Compound	Space group	System	Theory	Remark	Result
BaSr3Co2Pd2N2	Fmmm, no. 69	-	DFT-LDA	-	electronic DOS in a window of about ±0.2 eV centered on the Fermi energy 0.425 states/eV per atom
LaRh2NiB	P4/mmm, no. 123	same cell size and shape as ScRh2NiB	DFT-LDA	-	electronic DOS in a window of about ±0.2 eV centered on the Fermi energy 0.147 states/eV per atom; largest single-site spin moment (m_max) 0.000 Bohr magnetons
Ta2CN	Cmc2_1, no. 36	-	BLYP	-	electronic DOS in a window of about ±0.2 eV centered on the Fermi energy 0.552 states/eV per atom
RuTe5	Cmmm	at 1.5 GPa	DFT-LDA	-	electronic DOS in a window of about ±0.2 eV centered on the Fermi energy 0.633 states/eV per atom
Co4Ga3Ge	P4/mmm, no. 123	-	r²SCAN	-	electronic DOS in a window of about ±0.2 eV centered on the Fermi energy 0.389 states/eV per atom; degree of spin polarisation around EF 27.34 %; largest single-site spin moment (m_max) 0.776 Bohr magnetons
CaLa3	P-6m2, no. 187	-	r²SCAN	-	electronic DOS in a window of about ±0.2 eV centered on the Fermi energy 1.730 states/eV per atom; ħω_p (directional average) 2.799 eV; ħω_p,ab 3.074 eV; free-carrier plasma energy in the c direction 2.146 eV; orientationally averaged ρλ figure of merit 16.84 10⁻¹⁶ Ω m²; ab-plane ρ × λ 14.58 10⁻¹⁶ Ω m²
ordered In0.5Al0.5Zn	P4/mmm, no. 123	same cell size and shape as InAlSn2	BEEF-vdW	-	electronic DOS in a window of about ±0.2 eV centered on the Fermi energy 0.480 states/eV per atom; ⟨vF⟩ 9.588 10⁵ m/s
Al4Se3S2	C2/m, no. 12	same cell size and shape as In4Se3S2	DFT-LDA	-	electronic DOS in a window of about ±0.2 eV centered on the Fermi energy 0.288 states/eV per atom
SrCaRh4Sn4	Cmmm, no. 65	+3% uniaxial strain parallel to [001]	r²SCAN+rVV10	-	electronic DOS in a window of about ±0.2 eV centered on the Fermi energy 0.450 states/eV per atom
LaInAl	P6_3/mmc, no. 194	-	vdW-DF-cx	doubtful	electronic DOS in a window of about ±0.2 eV centered on the Fermi energy 0.557 states/eV per atom
MgMnNi4Au2N2	I4/mmm, no. 139	-2% (100) biaxial strain	DFT-LDA	not the ground state	electronic DOS in a window of about ±0.2 eV centered on the Fermi energy 0.536 states/eV per atom; degree of spin polarisation around EF -2.04 %; largest single-site spin moment (m_max) 2.936 Bohr magnetons
VS2	R3m	-3.6% uniaxial strain along [1-100]	SCAN+rVV10	-	electronic DOS in a window of about ±0.2 eV centered on the Fermi energy 0.184 states/eV per atom; ⟨vF⟩ 1.651 10⁵ m/s; degree of spin polarisation around EF -64.24 %; largest single-site spin moment (m_max) 0.979 Bohr magnetons
GdIr2Ga2	I4/mmm, no. 139	+1% uniaxial strain parallel to [001]	GGA-PBEsol	-	electronic DOS in a window of about ±0.2 eV centered on the Fermi energy 0.548 states/eV per atom; degree of spin polarisation around EF -11.52 %; largest single-site spin moment (m_max) 7.021 Bohr magnetons; total energy per atom referenced to zero strain 0.825 meV per atom; σ (uniaxial, tension positive) 1.312 GPa
CdSnAsSb	R3m, no. 160	-	DFT-LDA	-	electronic DOS in a window of about ±0.2 eV centered on the Fermi energy 0.067 states/eV per atom
TiRh2	Cmmm, no. 65	under biaxial strain of +1% in the (001) plane, other dimensions fixed	LDA (VWN)	-	electronic DOS in a window of about ±0.2 eV centered on the Fermi energy 0.723 states/eV per atom
MgSc2Zr	P4mm, no. 99	-	GGA-PBEsol	-	electronic DOS in a window of about ±0.2 eV centered on the Fermi energy 1.208 states/eV per atom; ⟨vF⟩ 2.070 10⁵ m/s; GH 32.65 GPa; VRH Young's modulus 83.00 GPa; elastic stiffness coefficient c11 109.5 GPa; elastic stiffness coefficient c12 21.72 GPa